{"formula": "orthorhombic lanthanum tantalate", "case": "[010] axis strained uniaxially by +1%", "xc": "rev-vdW-DF2", "energy relative to the unstrained cell [meV/atom]": 0.525, "uniaxial stress, positive in tension [GPa]": 1.240}
{"formula": "ZnSiN2", "sg": "I-42d", "case": "-2% biaxial strain in the (110) plane", "xc": "r²SCAN", "energy relative to the unstrained cell [meV/atom]": 11.82, "mean in-plane stress, positive in tension [GPa]": -9.410}
{"formula": "stannite CZGSe", "case": "[100] axis strained uniaxially by -2.4%", "xc": "PET-MAD-S 1.6 (machine-learned potential)", "energy relative to the unstrained cell [meV/atom]": 1.783, "uniaxial stress, positive in tension [GPa]": -1.047}
{"formula": "MgZn3O4", "sg": "P-4m2", "case": "+3% biaxial strain in the (001) plane, other dimensions held", "xc": "rigid-ion Morse (force field)", "energy relative to the unstrained cell [meV/atom]": 17.97, "mean in-plane stress, positive in tension [GPa]": 7.586}
{"formula": "RbCO3", "sg": "R-3c, rhombohedral", "case": "-3.6% (11-20) biaxial strain, out-of-plane dimension fixed", "xc": "r2SCAN+SOC", "energy relative to the unstrained cell [meV/atom]": 6.109, "mean in-plane stress, positive in tension [GPa]": -1.490}
{"formula": "Pd2In3", "sg": "P-3m1, trigonal", "case": "-2.4% (0001) biaxial strain, out-of-plane dimension fixed", "xc": "TM", "remark": "doubtful: the k-mesh, or the interpolation on it, may be too coarse", "energy relative to the unstrained cell [meV/atom]": 20.18, "mean in-plane stress, positive in tension [GPa]": -7.239}
{"formula": "InGaSSe", "sg": "P3m1, trigonal", "case": "+0.75% biaxial strain parallel to (0001)", "xc": "PET-OMAD-S+D3(BJ) (machine-learned potential)", "energy relative to the unstrained cell [meV/atom]": 0.849, "mean in-plane stress, positive in tension [GPa]": 0.757}
{"formula": "InAl2NAs2", "sg": "P3m1, trigonal", "case": "+3% biaxial strain parallel to (0001)", "xc": "r²SCAN", "energy relative to the unstrained cell [meV/atom]": 19.66, "mean in-plane stress, positive in tension [GPa]": 5.020}
{"formula": "rhombohedral Sb2Te3", "sg": "R-3m", "case": "+2.4% shear strain between [1-100] and [11-20]", "xc": "LDA", "energy relative to the unstrained cell [meV/atom]": 1.698, "shear stress [GPa]": 0.743}
{"formula": "CaF2-type cobalt disilicide", "case": "-1% biaxial strain parallel to (111)", "xc": "CHGNet 0.3.0 (machine-learned potential)", "energy relative to the unstrained cell [meV/atom]": 1.294, "mean in-plane stress, positive in tension [GPa]": -1.614}
{"formula": "KSrRhF6", "sg": "P312, trigonal", "case": "+1.5% (11-20) biaxial strain, out-of-plane dimension fixed", "xc": "SevenNet-l3i5 (machine-learned potential)", "energy relative to the unstrained cell [meV/atom]": 2.373, "mean in-plane stress, positive in tension [GPa]": 1.427}
{"formula": "HgBeZn2S2Se2", "sg": "P2", "case": "+1.5% shear strain between [001] and [010]", "xc": "r²SCAN", "energy relative to the unstrained cell [meV/atom]": 0.569, "shear stress [GPa]": 0.577}